First-principles data

We ran DFT (PBE) on a neutral vacancy on the yttrium sublattice (site 1 of 2) in a sheet of Y₂C₂IBr (24-site supercell) (remark: doubtful) and found that its electron work function is 4.33 eV. When an antimony substitutional on germanium (site 2 of 3) in Ge₇Si [#146] (7.14% Sb doping) is calculated with DFT (PBEsol), the DOS near EF (about ±0.4 eV) is 0.304 states/eV per atom.